Q: What does LDA give for a freestanding sheet of trigonal HfSeTe (P3m1) (layer number N = 1)?
A: The E_vac − E_F is 5.03 eV.

Task: estimate the optB88-vdW result for the (001) surface of tetragonal In (I4/mmm) (film 13.7 angstroms in thickness).
Answer: specific surface energy 0.48 J m⁻²
In experiments on In (I4/mmm), the mean surface energy is 0.63 J/m² (generally measured just below the melting point).